Simulation summary

| formula | case | method | remark | E − E_rutile [meV per formula unit] |
|---|---|---|---|---|
| anatase TiO2 with 1 C for Ti in 16 formula units | stress-free | GGA-PBEsol | the same calculation in r2SCAN+rVV10 missed its lab check; these methods wrongly put other TiO2 phases below rutile | -33.1 |
| TiO2:Al,Mo (α-PbO2 type, 2 Al_Ti + 1 Mo_Ti per 8 f.u.) | energetically preferred among sampled configurations, mechanically free | HSE06 on r2SCAN+rVV10 geometries | the same calculation in r2SCAN+rVV10 missed its lab check; these methods wrongly put other TiO2 phases below rutile; the α-PbO2-type cell's phonons weren't tested | -38.5 |
| dysprosium- and tantalum-doped TiO2 anatase (1 Dy and 1 Ta in place of titanium in 16 formula units) | energetically preferred among sampled configurations, mechanically free | r2SCAN+rVV10 | this method missed its lab check; the rutile cell can't hold a distortion that may lower it; these methods wrongly put other TiO2 phases below rutile | 8.8 |
| anatase TiO2 with 1 Ti replaced by Zn plus 1 Zn interstitial per 8 f.u. | energetically preferred among sampled configurations, mechanically free | DFT-LDA | the same calculation in r2SCAN+rVV10 missed its lab check; functionals give different forms of the rutile cell; these methods wrongly put other TiO2 phases below rutile | -20.4 |
| α-PbO2-type TiO2 with 4 Zn for Ti and 8 Ta for Ti in 12 formula units | lowest arrangement found, stress-free | DFT-LDA | the same calculation in r2SCAN+rVV10 missed its lab check; these methods wrongly put other TiO2 phases below rutile; the α-PbO2-type cell's phonons weren't tested | 19.1 |